First-principles data

## Sc2PtAu in P4/mmm
r2SCAN meta-GGA results
Fermi-level density of states: 0.59 per eV per atom

## HfPt12Sn3 in P4/mmm
r2SCAN meta-GGA results
Fermi-level density of states: 0.26 per eV per atom

## YSnTe in P4/nmm
r2SCAN+rVV10 results
Fermi-level density of states: 0.46 per eV per atom

## Ta12V in R-3m
r2SCAN meta-GGA results
Fermi-level density of states: 0.75 per eV per atom

## RhCu4Zn5 in P4/mmm
r2SCAN meta-GGA results
Fermi-level density of states: 0.26 per eV per atom

## CsRe(CN)3 in Fm-3m
r2SCAN meta-GGA results
Fermi-level density of states: 0.19 per eV per atom

## Ta5Al3 in Cmmm
r2SCAN meta-GGA results
Fermi-level density of states: 0.55 per eV per atom

## NiAs-type TiSb in P63/mmc
r2SCAN meta-GGA results
Fermi-level density of states: 0.77 per eV per atom

## CrPd14Sn in P4/mmm
r2SCAN meta-GGA results
Fermi-level density of states: 1.26 per eV per atom

## ScNiRu in Imma
r2SCAN meta-GGA results
Fermi-level density of states: 0.81 per eV per atom

## Ca2PtCu3Ga4 in P-4m2
r2SCAN meta-GGA results
Fermi-level density of states: 0.42 per eV per atom

## YSbS in I4/mmm
r2SCAN meta-GGA results
Fermi-level density of states: 0.084 per eV per atom

## VIr2Pd in Amm2
r2SCAN meta-GGA results
Fermi-level density of states: 0.67 per eV per atom

## Ba3Nb2O7 in Cmmm
r2SCAN+rVV10 results
Fermi-level density of states: 0.24 per eV per atom

## YPtAg2 in I4/mmm
r2SCAN meta-GGA results
Fermi-level density of states: 0.30 per eV per atom

## LaOs2Si2 in I4/mmm
r2SCAN meta-GGA results
Fermi-level density of states: 0.42 per eV per atom

## Hf3ZnAl3 in C2/m
r2SCAN meta-GGA results
Fermi-level density of states: 0.46 per eV per atom

## Pd7AlP2Te2 in I4/mmm
r2SCAN meta-GGA results
Fermi-level density of states: 0.27 per eV per atom

## Ni4RuZn5 in Pmmm
r2SCAN meta-GGA results
Fermi-level density of states: 0.37 per eV per atom

## Zr3VPt12 in P4/mmm
r2SCAN meta-GGA results
Fermi-level density of states: 0.30 per eV per atom

## Mg8Cu in I4/mmm
r2SCAN meta-GGA results
Fermi-level density of states: 0.39 per eV per atom

## YCu4Ge2 in Cmmm
r2SCAN meta-GGA results
Fermi-level density of states: 0.27 per eV per atom

## In2Ga6Sn in P-3m1
r2SCAN meta-GGA results
Fermi-level density of states: 0.35 per eV per atom

## Ba3Ca4Au4 in Immm
r2SCAN meta-GGA results
Fermi-level density of states: 0.79 per eV per atom